With r2SCAN, we obtain for the B_N-N_B complex in hexagonal BN (at the measured lattice, charge 0, C1 but nearly Cs symmetry, atom: the defect's B, with 2 N and 1 B as neighbours) an Einstein frequency along the stiffest axis (all other atoms fixed) of 1361 cm-1, an Einstein wavenumber along the intermediate principal axis (all other atoms fixed) of 995 cm-1 and an Einstein wavenumber along the softest principal axis (all other atoms fixed) of 458 cm-1.

With r2SCAN, we obtain for the P_Si-H_i complex in 3C-CSi (3C polytype, charge 0, C3v symmetry, atom: the defect's H, with 1 P, 3 Si and 3 C as neighbours) (remark: the defect has a further local mode, which wasn't calculated) an Einstein frequency along the stiffest axis (all other atoms fixed) of 1427 cm-1, an Einstein wavenumber along the intermediate principal axis (all other atoms fixed) of 1420 cm-1 and an Einstein wavenumber along the softest principal axis (all other atoms fixed) of 1337 cm-1.

With r2SCAN, we obtain for the Si_Zr-v_O complex in monoclinic O2Zr (charge +2, at a 4-fold site of O and a 3-fold site of O, C1 symmetry, atom: the defect's Si, with 4 O as neighbours) an Einstein frequency along the stiffest axis (all other atoms fixed) of 602 cm-1, an Einstein wavenumber along the intermediate principal axis (all other atoms fixed) of 579 cm-1 and an Einstein wavenumber along the softest principal axis (all other atoms fixed) of 543 cm-1.

Calculations on the N_O-N_O complex in c-In2O3 (charge +3, C2 symmetry, atom: the other of the defect's two N, with 1 N and 3 In as neighbours) with r2SCAN yield an Einstein frequency along the stiffest axis (all other atoms fixed) of 1297 cm-1, an Einstein wavenumber along the intermediate principal axis (all other atoms fixed) of 337 cm-1 and an Einstein wavenumber along the softest principal axis (all other atoms fixed) of 247 cm-1.